Simulation summary

Compound & Space group & System & Method & Density of states within about 0.4 eV of the Fermi level [states/eV per atom] \\
\hline
C3 N1 Sc8 & R-3m & neutral scandium vacancy defect (v_Sc) (next to 3 C), periodic cell with 24 atoms & HSE03 & 0.486 \\
Al5 Co2 Cu2 Ir1 & C2/m & gallium substitutional on aluminum (Ga_Al) (next to 3 Al, 3 Co, 3 Cu and 2 Ir), substituted fraction x = 1/15 & DFT (PBEsol) & 0.477 \\